Na2CaSbH (space group P4/mmm)
functional: vdW-DF2
remark: doubtful
hole effective mass mh* harmonically averaged over directions: 0.479 m0

TiIrPt2 (space group P4/mmm, #123)
functional: PBEsol
resistivity ρ at 300 K: 17.5 μΩ cm

MgZn3Se2Te2 (space group P3m1, #156), biaxially strained by -3.6% in the (0001) plane, cell otherwise fixed
functional: r2SCAN
strain-induced change in total energy: 27.58 meV atom⁻¹
mean in-plane stress σ∥ (positive = tensile): -4.971 GPa

Al4HfZrN4 (space group P2/m, #10)
functional: BEEF-vdW
elastic Debye temperature θD: 615.7 K